Computed values

Within r²SCAN+rVV10, a single Ir adatom on Ir(111) under 1.5% of biaxial compression (remark: this method missed its lab check on metal adatoms) is found to have an E$_{ads}$ (vs. isolated atom, negative = bound) of -5.277 eV.